First-principles data

Q: What does GFN1-xTB (tight binding) give for Al4P2AsSb in Pmm2, No. 25 (under biaxial strain of -2% in the (010) plane)?
A: The min. optical phonon freq. at Γ (imag. as negative) is -27.05 1/cm.